First-principles data

rubidium iodate (Pmn2_1) by r2SCAN + spin-orbit coupling -> valence spin splitting 29 meV, valence spin splitting coefficient α 0.37 eV Å, conduction spin splitting 130 meV, conduction spin splitting coefficient α 1.1 eV Å
C10H24AlNO (P-1) by r2SCAN + spin-orbit coupling -> valence spin splitting 0.00 meV, valence spin splitting coefficient α 0.00 eV Å, conduction spin splitting 0.00 meV, conduction spin splitting coefficient α 0.00 eV Å
C12H9ClN2O4S (Cc) by r2SCAN + spin-orbit coupling -> valence spin splitting 0.00 meV, conduction spin splitting 0.00 meV
Sr2SnBiAs (P21/m) by r2SCAN + spin-orbit coupling -> valence spin splitting 0.00 meV, valence spin splitting coefficient α 0.00 eV Å, conduction spin splitting 0.00 meV, conduction spin splitting coefficient α 0.00 eV Å
LiZrRuSb (F-43m) by r2SCAN + spin-orbit coupling -> valence spin splitting 0.00 meV, conduction spin splitting 0.00 meV, conduction spin splitting coefficient α 0.05 eV Å
C7H10AgN3O3 (P-1) by r2SCAN + spin-orbit coupling -> valence spin splitting 0.00 meV, valence spin splitting coefficient α 0.00 eV Å, conduction spin splitting 0.00 meV, conduction spin splitting coefficient α 0.00 eV Å
sodium monouranate (Pccn) by r2SCAN + spin-orbit coupling -> valence spin splitting 0.00 meV, valence spin splitting coefficient α 0.00 eV Å, conduction spin splitting 0.00 meV, conduction spin splitting coefficient α 0.00 eV Å
MgRb4Br6 (R-3c) by r2SCAN + spin-orbit coupling -> valence spin splitting 0.00 meV, valence spin splitting coefficient α 0.00 eV Å, conduction spin splitting 0.00 meV, conduction spin splitting coefficient α 0.00 eV Å